Task: estimate the rev-vdW-DF2//r2SCAN+rVV10 result for tricarbonyl(trimethylenemethane)ruthenium adsorbed on a full inhibitor layer of benzoic acid (bound by PhCOOH → C7H5O2* + ½ H2; 5.6 per nm²) on bare TiN(100) surface (1.78 nm² supercell) (remark: not checked against measurements).
Answer: adsorption energy for molecular (undissociated) adsorption, negative if favorable -0.33 eV

Q: What does rev-vdW-DF2//r2SCAN+rVV10 give for MoO2Cl2 adsorbed on a full inhibitor layer of pinacolborane (bound by HBpin → BC6H12O2* + ½ H2; 2.6 per nm²), less one molecule per cell, on clean Mo(110) surface (1.54 nm² supercell) (remark: not checked against measurements)?
A: The adsorption energy for molecular (undissociated) adsorption, negative if favorable is -5.16 eV.

Task: estimate the r2SCAN+rVV10 result for tetrakis(dimethylamido)hafnium adsorbed on a full inhibitor layer of 1-hexene (bound by BuCHCH2 → C6H11* + ½ H2; 3.4 per nm²), less one molecule per cell, on bare W(110) (1.48 nm² cell) (remark: not checked against measurements).
Answer: adsorption energy for molecular (undissociated) adsorption, negative if favorable -0.94 eV

Q: What does r2SCAN+rVV10 give for MoO2Cl2 adsorbed on a full inhibitor layer of (dimethylamino)trimethylsilane (bound by SiMe3(NMe2) → SiC3H9* + C2H6N*; 1.1 per nm²) on Ru(0001), with a quarter layer of O in hcp hollows (2×2) (1.76 nm² cell) (remark: not checked against measurements; the inhibitors move aside, over an unknown barrier)?
A: The adsorption energy for molecular (undissociated) adsorption, negative if favorable is -1.76 eV.